Calculated properties

Q: What does rev-vdW-DF2//r2SCAN+rVV10 give for the etch step (*Ge)Ge(OH)3 + H2O(g) → *GeH + Ge(OH)4(g) (H2O breaking the last Ge-Ge back bond) on Ge(111), with one H on each top Ge atom (1.25 nm² cell) (remark: r2SCAN+rVV10 missed its lab check on barriers)?
A: The activation barrier (from the adsorbed state) is 1.73 eV, the transition-state energy (relative to the separated reactants) is 1.25 eV and the reverse barrier (from the adsorbed products) is 1.02 eV.

Q: What does HSE06-D3(BJ)//r2SCAN+rVV10 with a ωB97M-V cluster correction give for the etch step (*O)SiF3 + HF(g) + H2O(g) → *OH + H2O(g) + SiF4(g) (HF breaking the last Si-O back bond, with H2O as the proton's relay; once the site has reacted with 2 HF) on α-cristobalite SiO2(101) with 4.9 NH2 per nm² (1.63 nm² cell) (remark: r2SCAN+rVV10 missed its lab check on barriers; a higher saddle may lie on the way; a lower path may exist; a proton is already shared or passed in the adsorbed state; the saddle covers only a later part of the step; the surface is metastable, as it has a lower form)?
A: The activation barrier (from the adsorbed state) is 0.85 eV.

Task: estimate the ωB97M-V//r2SCAN+rVV10 result for the reaction OH* + MeOH → OMe* + H2O (surface group's replacement) on hydroxylated hexagonal La2O3(0001) at a coverage of 10.0 OH per nm² (1.20 nm² slab cell) (remark: not checked against measurements; a higher saddle may lie on the way; the barrier may be largely the molecule's release from another site; the saddle covers only part of the step).
Answer: activation barrier (from the adsorbed state) 0.73 eV, transition-state energy (relative to the separated reactants) -0.30 eV, reverse barrier (from the adsorbed products) 0.13 eV and overall barrier (largest rise from any state to a later one, desorption included) 0.93 eV

Q: What does rev-vdW-DF2//r2SCAN+rVV10 give for the ligand transfer Cl* + Hacnac → acnac* + HCl (acnac = 4-iminopent-2-en-2-olate), which hands acnac to a top Cu atom (originally bonded to 3 Cl) on CuCl (110) surface (lateral cell area of 1.60 nm²) (remark: r2SCAN+rVV10 missed its lab check on barriers; no saddle was found; other bonds change too; the product has a lower form; the whole slab distorted, so it may not be the real surface)?
A: The activation barrier (from the adsorbed state) is 2.28 eV.

Task: estimate the r2SCAN+rVV10 result for the reaction PH2* → PH* + H* (decomposition of an adsorbed fragment; the group's H moves to a surface Si atom that is two bonds from its site) at the two atoms of one dimer (Si-PH2 and Si-H) on otherwise clean Si(001)-(2×1) with one C substituent in the nearest equivalent top site unbonded to the site (2.36 nm² slab cell) (remark: this method missed its lab check on barriers; a bare dimer is flat rather than buckled in some state).
Answer: activation barrier 0.90 eV and reverse barrier 0.72 eV

Task: estimate the r2SCAN+rVV10 result for the reaction Si-H* + La(iPrCp)3 → Si-La(iPrCp)2* + iPrCpH (ligand exchange on a hydrogen-ended surface) on Si(100)-(2×1), with one H on each dimer atom (1.18 nm² cell) (remark: not checked against measurements; crowded by its periodic images).
Answer: activation barrier (from the adsorbed state) 1.21 eV, transition-state energy (relative to the separated reactants) 0.23 eV and reverse barrier (from the adsorbed products) 0.09 eV

Q: What does rev-vdW-DF2//r2SCAN+rVV10 give for the reaction Bi(CH3)3(g) → Bi(CH3)2* + CH3* (dissociative adsorption; Bi(CH3)2 goes to the In atom and CH3 to the P atom) at the two atoms of one dimer (bare In and bare P) on clean InP(001)-(2×4), heterodimer-terminated (periodic cell with a 2.77 nm² cross section) (remark: r2SCAN+rVV10 missed its lab check on barriers)?
A: The activation barrier (from the adsorbed state) is 1.93 eV, the transition-state energy (relative to the separated reactants) is 1.40 eV and the reverse barrier is 2.65 eV.

Task: estimate the r2SCAN+rVV10 result for the reaction W(CO)6 → W(CO)5* + CO* (dissociative adsorption) on clean Re(0001) (1.05 nm² slab cell) (remark: this method missed its lab check on barriers; a barrierless path may exist; a higher saddle may lie on the way; a lower path may exist; the saddle may be that of another motion).
Answer: activation barrier (from the adsorbed state) 0.20 eV, transition-state energy (relative to the separated reactants) -3.47 eV, reverse barrier 0.21 eV and overall barrier (largest rise from any state to a later one) 3.13 eV

Task: estimate the HSE06-D3(BJ)//r2SCAN+rVV10 with a ωB97M-V cluster correction result for the reaction N-H* + Nb(OEt)5 → N-Nb(OEt)4* + EtOH (first ligand exchange) on β-phase Si3N4(0001) at coverages of 6.0 NH2 nm⁻² and 6.0 NH nm⁻² (periodic cell with a 1.50 nm² cross section) (remark: r2SCAN+rVV10 missed its lab check on barriers).
Answer: activation barrier (from the adsorbed state) 0.95 eV, transition-state energy (relative to the separated reactants) -0.46 eV, reverse barrier (from the adsorbed products) 0.33 eV and overall barrier (largest rise from any state to a later one, desorption included) 1.18 eV

Q: What does rev-vdW-DF2//r2SCAN+rVV10 give for the reaction TiCl4 → TiCl3* + Cl* (dissociative adsorption) on bare Pd(111) (1.05 nm² cell) (remark: r2SCAN+rVV10 missed its lab check on barriers; its electronic state is in doubt)?
A: The activation barrier (from the adsorbed state) is 0.14 eV, the transition-state energy (relative to the separated reactants) is -1.49 eV, the reverse barrier is 0.26 eV and the overall barrier (largest rise from any state to a later one) is 0.14 eV.

Q: What does ωB97M-V//r2SCAN+rVV10 give for the reaction Ga(C2H5)3(g) → Ga(C2H5)2* + C2H5* (dissociative adsorption; Ga(C2H5)2 goes to the As atom and C2H5 to the Ga atom) at two bonded surface atoms (bare Ga and bare As) on clean GaAs(111)A-2×2 (1.66 nm² cell) (remark: r2SCAN+rVV10 missed its lab check on barriers)?
A: The activation barrier (from the adsorbed state) is 0.18 eV, the transition-state energy (relative to the separated reactants) is -0.81 eV, the reverse barrier is 0.74 eV and the overall barrier (largest rise from any state to a later one) is 0.18 eV.

Task: estimate the RPBE//r2SCAN+rVV10 result for the reaction GeH4(g) + NH2* → NH(GeH3)* + H2(g) (exchange with a surface group; the two bonds swap partners) at a surface In atom on otherwise adsorbate-free InN(10-10) surface (neighbouring N atom carrying H, lateral cell area 1.61 nm²) (remark: not checked against measurements; the surface rearranged as it relaxed).
Answer: activation barrier (from an intermediate) 1.00 eV, transition-state energy (relative to the separated reactants) 0.86 eV and reverse barrier (from an intermediate) 0.81 eV